Compound  Space group  Case  Functional  Result
YAl3N4  Cm  interstitial Ni, an ordered alloy  DFT (r2SCAN)  distance from the Ni atom to its nearest neighbour, N (charge +3) 1.92 Å; distance from the Ni atom to its nearest neighbour, N (charge +2) 2.02 Å; distance from the Ni atom to its nearest neighbour, N (charge +1) 1.95 Å; distance from the Ni atom to its nearest neighbour, N (charge 0) 1.86 Å
anosovite-type tritantalum pentanitride  -  Ni substituting for Ta, Wyckoff position 8f, coordinated by 6 N at 2.09 Å on average  DFT (r2SCAN)  distance from the Ni atom to its nearest neighbour, N (charge -2) 1.96 Å; displacement of the Ni atom from the lattice site (charge -2) 0.18 Å; distance from the Ni atom to its nearest neighbour, N (charge -3) 1.99 Å; displacement of the Ni atom from the lattice site (charge -3) 0.03 Å
InAl₇N₈  #8  Ni substituting for Al, atomically ordered alloy, substitution at the 2a Wyckoff site, 4 neighbouring N atoms, average site–N distance 1.91 Å  DFT (r2SCAN)  distance from the Ni atom to its nearest neighbour, N (charge -1) 2.01 Å; displacement of the Ni atom from the lattice site (charge -1) 0.03 Å; distance from the Ni atom to its nearest neighbour, N (charge -2) 1.99 Å; displacement of the Ni atom from the lattice site (charge -2) 0.37 Å
GaAl₇N₈  #8  Ni substituting for Ga, chemically ordered alloy  DFT (r2SCAN)  distance from the Ni atom to its nearest neighbour, N (charge +2) 1.86 Å; displacement of the Ni atom from the lattice site (charge +2) 0.03 Å; distance from the Ni atom to its nearest neighbour, N (charge +1) 1.89 Å; displacement of the Ni atom from the lattice site (charge +1) 0.02 Å; distance from the Ni atom to its nearest neighbour, N (charge 0) 1.94 Å; displacement of the Ni atom from the lattice site (charge 0) 0.00 Å